DFT results

RbAlSe2O8 (space group P-3m1), at 4 GPa by r2SCAN → computed E<sub>g</sub>^dir 3.958 eV
Rb<sub>2</sub>SrZn<sub>2</sub>S<sub>4</sub> (space group C2/m, No. 12), in the unit cell of Rb<sub>2</sub>CaZn<sub>2</sub>S<sub>4</sub> by PBEsol → computed E<sub>g</sub>^dir 2.280 eV
AlGa<sub>3</sub>Sb<sub>2</sub>As<sub>2</sub> (space group R3m, No. 160) by r2SCAN (remark: doubtful: the gap is so narrow that the bands may be crossed or inverted) → computed E<sub>g</sub>^dir 0.034 eV
matlockite-type BiOBr, (001) biaxial strain, ε = -3% by rev-vdW-DF2 → computed E<sub>g</sub>^dir 2.716 eV; vs experiment: unstrained BiOBr (P4/nmm): smallest direct gap 3.0 eV (293 K, optical absorption)
In5P4Sb (space group I-4m2), +1.5% uniaxial strain along [001], other dimensions held by r2SCAN → computed E<sub>g</sub>^dir 0.311 eV
Na<sub>3</sub>Ba<sub>3</sub>Sb<sub>2</sub>Bi (space group P-62m, No. 189) by HSE06 → computed E<sub>g</sub>^dir 1.247 eV, directionally averaged hole effective mass (harmonic mean) 0.267 m_0
BaPbAl<sub>4</sub>S<sub>8</sub> (space group P422, No. 89), (100) biaxial strain, ε = -3% by r2SCAN → computed E<sub>g</sub>^dir 3.679 eV
C<sub>7</sub>H<sub>6</sub>N<sub>2</sub> (space group P2<sub>1</sub>, No. 4) by HSE06+D3 → computed E<sub>g</sub>^dir 4.529 eV
ordered Mg<sub>0.5</sub>Cd<sub>0.5</sub>O (space group P4/nmm, No. 129) by SOGGA → computed E<sub>g</sub>^dir 1.460 eV
SrTi3O7 (space group P21/m), +2% uniaxial strain along [100] by evGW0@r2SCAN → computed E<sub>g</sub>^dir 5.207 eV
Pb<sub>5</sub>Ge<sub>3</sub>O<sub>8</sub> (space group I4mm, No. 107) by mBJ → computed E<sub>g</sub>^dir 1.498 eV
Rb4HgP2 (space group R-3m), on the lattice of K4HgP2 by B3LYP → computed E<sub>g</sub>^dir 2.268 eV
Pb<sub>6</sub>S<sub>2</sub>SeTe<sub>3</sub> (space group Pmmm, No. 47) by r2SCAN → computed E<sub>g</sub>^dir 0.340 eV
MgCd<sub>2</sub>Te<sub>3</sub> (space group Cc, No. 9), +0.5% axial strain in the [010] direction by PBEsol → computed E<sub>g</sub>^dir 1.219 eV
NaBiW<sub>2</sub>S<sub>8</sub> (space group C2/m, No. 12) by HSE06 → computed E<sub>g</sub>^dir 1.149 eV
Pb<sub>2</sub>SnTiO<sub>6</sub> (space group Fm-3m, No. 225) by HSEsol → computed E<sub>g</sub>^dir 3.676 eV
cubic SrTiO3 (space group Pm-3m) by DD-r2SCANH → computed E<sub>g</sub>^dir 4.169 eV; vs experiment: smallest direct gap 3.74 eV (photoelectrolysis quantum efficiency)
K5AgO2Te (space group P4/mmm) by HSE06 → computed E<sub>g</sub>^dir 2.786 eV, directionally averaged hole effective mass (harmonic mean) 1.490 m_0, VRH shear modulus G 10.74 GPa, isotropic Young's modulus in the Voigt–Reuss–Hill (VRH) scheme 27.95 GPa, single-crystal elastic constant C11 42.07 GPa, single-crystal elastic constant C12 8.94 GPa
C<sub>48</sub>H<sub>20</sub>Cl<sub>4</sub> (space group P-1, No. 2) by LDA → computed E<sub>g</sub>^dir 2.144 eV
Ba<sub>2</sub>PdSe (space group R-3m, No. 166) by r2SCAN → computed E<sub>g</sub>^dir 1.097 eV
RuTeSe (space group P2/m, No. 10) by HSE06 → computed E<sub>g</sub>^dir 0.879 eV
Mo<sub>2</sub>O<sub>2</sub>ICl<sub>7</sub> (space group P1, No. 1), at 0.5 gigapascals by HSE06 → computed E<sub>g</sub>^dir 1.226 eV
Au<sub>2</sub>MgSiS<sub>3</sub>Se (space group Cm, No. 8) by PBEsol → computed E<sub>g</sub>^dir 1.244 eV
FeSi<sub>2</sub> (space group Cmce, No. 64), (100) biaxial strain, ε = -3% by PBEsol0 → computed E<sub>g</sub>^dir 2.373 eV, strain energy per atom 38.78 meV per atom, mean biaxial stress (tension positive) -18.43 GPa; vs experiment: unstrained FeSi2 (beta, Cmce): smallest direct gap 0.85 eV (optical)
Ge<sub>4</sub>Sn<sub>2</sub>SeTe<sub>5</sub> (space group P3m1, No. 156) by r2SCAN → computed E<sub>g</sub>^dir 0.403 eV
Cd<sub>2</sub>SiO<sub>4</sub> (space group Pbam, No. 55) by MN12-SX → computed E<sub>g</sub>^dir 2.796 eV
Heusler TiRu<sub>2</sub>Si, ε = +1% along [110], all other strain components zero by HSE06 → computed E<sub>g</sub>^dir 1.173 eV
GePt<sub>2</sub>S<sub>4</sub>Se<sub>2</sub> (space group P3m1, No. 156), in the unit cell of SnPt<sub>2</sub>S<sub>4</sub>Se<sub>2</sub> by HSE06 → computed E<sub>g</sub>^dir 1.557 eV, median optical transition energy E<sub>med</sub> 3.586 eV
PbLa2ZrO6 (space group R32) by GW (G0W0@PBE) → computed E<sub>g</sub>^dir 2.514 eV
KAlSe2 (space group I-42d), at 4 GPa by PBEsol → computed E<sub>g</sub>^dir 2.574 eV
K2PtCl6-type Rb<sub>2</sub>TeCl<sub>6</sub> by HSE06@PBE → computed E<sub>g</sub>^dir 3.552 eV
body-centered cubic Ar, at 6 gigapascals by HSE06+D3 → computed E<sub>g</sub>^dir 11.04 eV; vs experiment: Ar (fcc, Fm-3m) at ambient pressure: band gap 14.2 eV